Simulation summary

According to r2SCAN-D4//ωB97X-D3(BJ), the gas-phase dissociative ionization e⁻ + SeH(OMe) → SeH⁺ + OCH3 + 2 e⁻ (remark: not checked against measurements) has a 0 K thermochemical threshold energy of 11.77 eV.

At the r2SCAN-D4//ωB97X-D3(BJ) level, the gas-phase dissociative electron attachment e⁻ + SnMe3(dmae) → SnMe2(dmae)⁻ (rearranged) + CH3 (dmae: 2-dimethylaminoethoxo) (remark: not checked against measurements) shows a 0 K thermochemical threshold energy of 0.78 eV.

According to ωB97M-V/SMD//B3LYP-D4, the wet-etch step in which aqueous F⁻ breaks the Ge-O bond of Ge(OH)3-OSiH3 (cluster model for SiGe oxide) (3 extra explicit H2O, [etchant] = 1 M, associative pathway) (remark: this method missed its lab check) has an electronic energy change on forming the reactant complex from the isolated reactants of -62.2 kJ/mol, a TS1 electronic energy relative to the free reactants (Ge-F bond forms) of -57.3 kJ/mol, an electronic energy of the intermediate (IM, adduct) relative to the separated-reactant asymptote of -81.2 kJ/mol, an electronic energy of the second saddle point (Ge-O breaking) relative to the separated-reactant asymptote of -23.8 kJ/mol and an electronic energy change from the isolated reactants to the product complex of -68.5 kJ/mol.

At the PBE0-D3(BJ)//ωB97X-D3(BJ) level, the reactant complex of the gas-phase protolysis Co(acac)2 + HCOOH → Co(HCOO)(acac) + Hacac (quartet; Hacac: acetylacetone (enol), acac: acetylacetonate) (remark: not checked against measurements) shows a ΔH_298 with respect to the isolated reactants of -48.0 kJ/mol.

At the PBEsol + Boltzmann transport with a constant mean free path level, CrB-type ZrPd (after r2SCAN structural relaxation, unit cell with a < c < b) (remark: the same calculation in r2SCAN missed its lab check; the lattice has imaginary phonons at 295 K in one or more functionals) shows an apparent Hall density at T = 295 K based on the magnitude of the average RH of 2.82 ×10²² cm⁻³ and a μH/λ at 295 K (mean free path λ in nm) of 1.31 cm²/Vs.

According to r2SCAN+rVV10, pseudomorphic Au/Ir(111) (remark: this method missed its lab check on wetting) has a ΔE per atom for adding monolayer 1 from unstrained bulk metal (< 0 for wetting) of -0.27 eV, a formation energy per atom of monolayer 2 relative to the unstrained bulk metal of 0.02 eV, a formation energy per atom of monolayer 3 relative to the unstrained bulk metal of 0.10 eV, an excess surface energy of the monolayer-covered substrate over the bare substrate, bulk-metal reference of -0.68 J m-2, a binding energy per atom of the first monolayer relative to free atoms (positive = bound) of 4.09 eV and an energy per atom to bury the first monolayer beneath the top substrate layer of 1.10 eV.

According to r2SCAN+rVV10, one Ar atom in fluorosilicate glass (SiOF) with 7% F (modelled as Si36F8O68) (at one cell's lowest site, centred 3.44 Å from the nearest atom of the undisturbed glass, closest contact Ar to O 3.45 Å, at rest) (remark: the glass is a bond-switching model) has a highest harmonic frequency from the guest-only partial Hessian of 40 cm-1 and a guest harm. vib. freq. (2nd highest, glass fixed) of 20 cm-1.

According to HSE06 on r2SCAN geometries, an In atom (with a share of the trapped electrons; neighbours O at 2.15, 2.22, 2.32 and 2.33 Å; nearest metal In at 2.92 Å; 2.92 Å from the defect) at interstitial H (charge -1; as a hydroxyl; nearest metals In at 2.5 Å, In at 2.7 Å, Zn at 2.7 Å, In at 2.7 Å and In at 2.9 Å) in a-InGaZnO4 (low density, 5.53 g/cc) (remark: such values missed their lab check, which had only other elements; a learned potential made the glass; metals trap two of the electrons, and in HSE06 such forms are almost never as stable as charge +1; includes a lasting rearrangement of the glass) has a nuclear quadrupole interaction constant C_Q(¹¹⁵In) of -284 MHz and a ηQ of 0.26.

At the ωB97M-V//r2SCAN+rVV10 level, the reaction Al* + 3 F* + 3 CH3OH(g) → Al vacancy + Al(OCH3)3(g) + 3 HF(g) at a top Al atom (originally bonded to 3 O and 3 F) on fluorinated α-Al2O3(0001), with 15.3 F per nm² (1.37 nm² cell) (remark: r2SCAN+rVV10 missed its lab check on which materials etch) shows a net reaction energy per atom removed of 6.17 eV.

According to B3LYP-D4/C-PCM with no outer waters, Al(C6H4O2)2(H2O)2⁻ (aq) (octahedral, singlet, ligand bound by 4 phenolic O; ligand, in any protonation state: catecholate) has a bond length from Al to the ligand's phenolic O of 1.859 Å and a r(Al–O_water) of 2.069 Å.

According to PBE0-D3(BJ)//ωB97X-D3(BJ), the gas-phase bond fission of NiOI yielding NiI + O (remark: not checked against measurements; the double hybrid and the other functionals disagree) has a bond dissociation energy at 0 K of 3.22 eV.

At the rev-vdW-DF2 level, the band of the O-H stretch of hydrogen-bonded OH bonded to Si (one mode per cell) at the reacting site after the step Mo(CO)6 → Mo(CO)5* + CO on alpha-cristobalite SiO2 (101) surface carrying 4.9 × 10¹⁴ single silanols/cm² (computational cell 1.6 nm² in area) (remark: not checked against measurements; the product may have lower forms) shows an out-of-plane IR intensity per cell of 180 km/mol.

At the r2SCAN+rVV10 level, bis(cyclopentadienyl)cobalt adsorbed on a full inhibitor layer of aniline (bound by aniline → C6H6N* + ½ H2; 5.4 per nm²), less one molecule per cell, on clean (111) surface of copper (1.48 nm² of surface per supercell) (remark: not checked against measurements) shows a ΔE_ads for the molecularly adsorbed state (negative = stable) of -0.75 eV.

According to optB88-vdW//rev-vdW-DF2, the reaction Co(iPr-dad)2(g) + 2 SiH2Cl2(g) → CoSi2(s) + 2 CH3CH(CH3)NCCHNC(CH3)CH3(g) + 2 H2(g) + 4 HCl(g) (iPr-dad: 1,4-diisopropyl-1,4-diazabutadiene) (remark: this method missed its lab check, putting depositions too far uphill) has a reaction energy without zero-point or thermal corrections of 5.63 eV, a ΔrG at 200 °C, pi = 1 bar for every gas of 1.51 eV, a ΔrG at 300 °C, pi = 1 bar for every gas of 0.77 eV and a ΔrG at 400 °C, pi = 1 bar for every gas of 0.03 eV.

At the RPBE on rescaled r2SCAN geometries level, a free-standing (111) nanofilm (thickness 2.3 nm) of Al (Fm-3m) (10 monolayers, 300 K, transport along [1-21]) (remark: not checked against measurements) shows a Sharvin conductance per unit width of 34.6 G₀/nm, a G_ballistic/A of 1.14 ×10¹⁵ S/m², a ballistic conductance per unit area relative to bulk of 0.771 and a conductivity ratio σ/σ_bulk assuming equal, constant relaxation times of 0.645.

At the r²SCAN level, Ti substituting for Si in 4H-SiC (4H polytype, charge 0, on the Si site with 4 C at 1.88 to 1.89 Å, atom: C with 4 Si at 1.90 to 1.91 Å, 3.1 Å from the defect) shows a net Bader charge on C in the ground state of -2.73 e and a shift in the QTAIM atomic charge of C from its value in the defect-free crystal of 0.00 e.

At the ωB97M-V/C-PCM//B3LYP-D4 level, the aqueous reaction H2O + [Si(OH)3(OAl(OH)3)]⁻ → Si(OH)4 + [Al(OH)4]⁻ (1 M undissociated species in pure water, implicit solvent only) (remark: checked against only a few measurements) shows a reaction Gibbs energy ΔrG at 25 °C of 31.6 kJ/mol.

At the transition-state theory on RPBE with PBEsol's prefactor level, a single Mo adatom on Ru(0001) with Sb in a quarter of its top layer (remark: not checked against measurements; the added element's arrangement is assumed; the prefactor is assumed, and may be tenfold off) shows a surface exchange rate per path for the adatom at 25 °C of 0.0017 s⁻¹, a surface exchange rate per path for the adatom at 100 °C of 2.0 s⁻¹, a surface exchange rate per path for the adatom at 250 °C of 6200 s⁻¹ and a surface exchange rate per path for the adatom at 400 °C of 540000 s⁻¹.

At the HISS level, Bi on In's site in bixbyite In2O3 (Ia-3) (on the In site with 6 O neighbours at a mean 2.19 Å, net spin 1 μB at charge +1 and 0 μB at charge 0) shows a mass-weighted lattice relaxation ΔQ between the +1 and 0 charge states of 1.51 amu^½ Å and a largest shift in atomic position between the relaxed +1 and 0 charge states of 0.12 Å.

According to scalar-relativistic r2SCAN, an isolated pair of neutral Br and Mo atoms (lowest electronic state found) has an E(next) − E(lowest) for the electron configurations found at R = 1.6 Å of 0.27 eV and an E(next) − E(lowest) for the electron configurations found at R = 1.8 Å of 0.79 eV.

According to r2SCAN on r2SCAN+rVV10 geometries, a surface F atom (bonded to In of the adsorbate; 1.1 Å below the adsorbate-free surface's top heavy atom) beside reacted InMe3 (split into C2H6FIn (with F from the slab, with no bond to the surface) and CH3 (on Si)) on F/Si(100)-(2×1) (1 ML, one F per dimer atom) (surface coverage 0.85 nm⁻²) (remark: other products may be lower) has a F Bader charge (ground state) of -0.80 e and a final-state Bader charge of F, including the core-hole charge of -0.06 e.

At the r2SCAN+rVV10 level, ClF3 adsorbate on a clean MgO(100) substrate (adsorbed without dissociation, 0.71/nm²) (remark: at best metastable, as a reacted form is lower in r2SCAN+rVV10) shows a closest bonding distance of adsorbate F to surface Mg of 2.05 Å, a closest bonding distance of adsorbate Cl to surface O of 1.94 Å and a maximum change in Cl–F bond length upon adsorption of 0.147 Å.

According to ωB97M-V//ωB97X-D3(BJ), gaseous AlMe2(CH2Ph) (name: (benzyl)dimethylaluminium) has an energy change of the cation on relaxation from the neutral geometry of -0.56 eV.

According to harmonic transition-state theory on r2SCAN+rVV10//rev-vdW-DF2, cyclo[CH(SiCl3)CHCHCHCH](ads) → Cp(ads) + SiCl3(ads) on the Si-terminated (111) surface of C54-TiSi2 (remark: the same calculation in rev-vdW-DF2 missed its lab check on barriers; a lower path, on which other bonds change too, may exist) has a log10 of the rate constant of the forward reaction in s⁻¹ at 200 °C of 0.1, a log10 of the rate constant of the forward reaction in s⁻¹ at 300 °C of 2.3, a log10 of the rate constant of the forward reaction in s⁻¹ at 400 °C of 3.9 and a log10 of the reactive sticking probability at 300 °C of -10.1.